DFT results

We ran r2SCAN+rVV10 + harmonic transition-state theory on rescaled rev-vdW-DF2 geometries and vibrations on outward diffusion of C at the Pd(100) surface (1.6 C atoms/nm², from its most stable site up to 2.15 Å deep to that on the surface) and found that its log₁₀ rate constant (s⁻¹) at 200 °C is 3.9, its log₁₀ rate constant (s⁻¹) at 300 °C is 5.5 and its log₁₀ rate constant (s⁻¹) at 400 °C is 6.6.
We ran rev-vdW-DF2 + harmonic transition-state theory on N diffusion from a deeper to a shallower site at Al/Sc-terminated Al3Sc(111) (1.1 N atoms/nm², from its most stable site 2.15 to 4.3 Å deep to that up to 2.15 Å deep) (remark: not checked against measurements) and found that its log₁₀ rate constant (s⁻¹) at 200 °C is 1.5, its log₁₀ rate constant (s⁻¹) at 300 °C is 3.5 and its log₁₀ rate constant (s⁻¹) at 400 °C is 4.9.